DFT results

O at an interstitial site in a-In2O3, charge -1, with O bonded to In at 2.08 Å, In at 2.17 Å, In at 2.22 Å
functional: DFT-r2SCAN
remark: a learned potential made the glass
net atomic charge of that O from Bader analysis: -1.17 e